Simulation summary

fluorinated (-111) facet of m-ZrO2 carrying 18.0 F per square nanometre, reaction Zr(NMe2)4* → Zr vacancy + Zr(NMe2)4(g) at a top Zr atom (originally bonded to 6 F; already out on the surface, 6.4 Å from its lattice site), for a reconstructed variant of the surface, lateral cell area 1.33 nm²; RPBE//r2SCAN+rVV10 (remark: not checked against measurements; includes a rearrangement of the surface; the surface has many rebuilt forms, and lower ones may exist; the surface is metastable, as it has a lower form); desorption energy of the etch product: -0.81 eV
(0001) surface of fluorinated α-Al2O3, 10.2 F atoms/nm², reaction Al(CH3CN)* + 3 F* → Al vacancy + AlF3(CH3CN)(g) at a top Al atom (originally bonded to 3 F and 3 O), for a reconstructed variant of the surface, lateral cell area 1.37 nm²; rev-vdW-DF2//r2SCAN+rVV10 (remark: not checked against measurements; the surface has many rebuilt forms, and lower ones may exist); desorption energy of the etch product: 4.64 eV
(111) SrF2 surface, reaction SrI2* → Sr vacancy + SrI2(g) at a top Sr atom (originally bonded to 7 F), surface unit cell of 1.29 nm²; RPBE//r2SCAN+rVV10 (remark: not checked against measurements; a state may be metastable); desorption energy of the etch product: 4.15 eV
α-AlF3(01-12) with one extra AlF3 formula unit, reaction Al(CH3COO)* + 2 F* → AlF2(CH3COO)(g) at the added Al atom (originally bonded to 5 F), surface unit cell of 1.92 nm²; ωB97M-V//r2SCAN+rVV10 (remark: not checked against measurements; a state may be metastable); desorption energy of the etch product: 3.36 eV
bare (100) facet of NiO, reaction NiCl2(TMEDA)* + 2 H* (on O) → Ni vacancy holding 2 H + NiCl2(TMEDA)(g) (TMEDA = tetramethylethylenediamine) at a top Ni atom (originally bonded to 5 O), surface unit cell of 1.38 nm²; r2SCAN+rVV10 (remark: not checked against measurements); desorption energy of the etch product: 2.42 eV
(110) facet of α-PdCl2, reaction PdH* + Cl* → Pd vacancy + PdHCl(g) at a top Pd atom (originally bonded to 4 Cl), surface unit cell of 1.55 nm²; HSE06-D3(BJ)//r2SCAN+rVV10 (remark: not checked against measurements); desorption energy of the etch product: 4.61 eV
CdF2(111), reaction Cd(CO)* + 2 F* → Cd vacancy + CdF2(CO)(g) at a top Cd atom (originally bonded to 7 F), 1.50 nm² cell; ωB97M-V//r2SCAN+rVV10 (remark: not checked against measurements); desorption energy of the etch product: 4.84 eV
Ni(111) + adatom, reaction Ni(CO)2* → Ni(CO)2(g) at the added Ni atom (originally bonded to 3 Ni), surface unit cell of 1.30 nm²; rev-vdW-DF2//r2SCAN+rVV10 (remark: not checked against measurements); desorption energy of the etch product: 2.81 eV
(10-14) MnCl2 surface, reaction Mn(NMe3)* + 2 Cl* → Mn vacancy + MnCl2(NMe3)(g) at a top Mn atom (originally bonded to 5 Cl), surface unit cell of 1.58 nm²; ωB97M-V//r2SCAN+rVV10 (remark: not checked against measurements); desorption energy of the etch product: 3.06 eV
(010) YF3 surface, reaction Y(Me2amd)3* → Y vacancy + Y(Me2amd)3(g) (Me2amd = N,N'-dimethylacetamidinate) at a top Y atom (originally bonded to 8 F), surface unit cell of 1.66 nm²; HSE06-D3(BJ)//r2SCAN+rVV10 (remark: not checked against measurements; a state may be metastable); desorption energy of the etch product: 3.23 eV
clean bixbyite Y2O3(111), reaction YCl3(PMe3)2* + 3 H* (on O) → Y vacancy holding 3 H + YCl3(PMe3)2(g) at a top Y atom (originally bonded to 5 O), surface unit cell of 1.94 nm²; ωB97M-V//r2SCAN+rVV10 (remark: not checked against measurements; a state may be metastable); desorption energy of the etch product: 6.70 eV
fivefold site of ScF3(100), reaction Sc(NH2)3* → Sc vacancy + Sc(NH2)3(g) at a top Sc atom (originally bonded to 5 F), surface unit cell of 1.62 nm²; RPBE//r2SCAN+rVV10 (remark: not checked against measurements; a state may be metastable; includes a rearrangement of the surface; the vacancy's form may be peculiar to r2SCAN+rVV10); desorption energy of the etch product: 4.45 eV
(110) NiF2 surface, reaction Ni(PMe3)2* + 2 F* → Ni vacancy + NiF2(PMe3)2(g) at a top Ni atom (originally bonded to 5 F), surface unit cell of 1.20 nm²; RPBE//r2SCAN+rVV10 (remark: not checked against measurements); desorption energy of the etch product: 0.92 eV
beta-ZrF4 (-111), reaction ZrH3* + F* → Zr vacancy + ZrH3F(g) at a top Zr atom (originally bonded to 6 F), surface unit cell of 1.80 nm²; RPBE//r2SCAN+rVV10 (remark: not checked against measurements); desorption energy of the etch product: 1.82 eV
amorphous ZrF4, reaction Zr(CH3)4* → Zr vacancy + Zr(CH3)4(g) at a top Zr atom (originally bonded to 6 F), 1.39 nm² cell; HSE06-D3(BJ)//r2SCAN+rVV10 (remark: not checked against measurements; one site of one small amorphous model); desorption energy of the etch product: 1.31 eV
(001) CuCl2 surface, reaction Cu(SMe2)* + 2 Cl* → Cu vacancy + CuCl2(SMe2)(g) at a top Cu atom (originally bonded to 4 Cl), surface unit cell of 1.67 nm²; RPBE//r2SCAN+rVV10 (remark: not checked against measurements; a lower magnetic state may exist; a state may be metastable; its electronic state is in doubt); desorption energy of the etch product: 0.09 eV